Computed values

crystal	symmetry	method	remark	result
Cr(110) on HfSiO4(100) (zircon structure)	-	r2SCAN+rVV10	this method failed a lab check: a work of adhesion's change between two substrates	work of separation 1.41 J/m²; work of adhesion (at most twice the metal's surface energy) 1.41 J/m²; contact angle 123 degrees
BeGeAs2	I-42d	G0W0 with spin-orbit coupling	-	calculated band gap 1.4 eV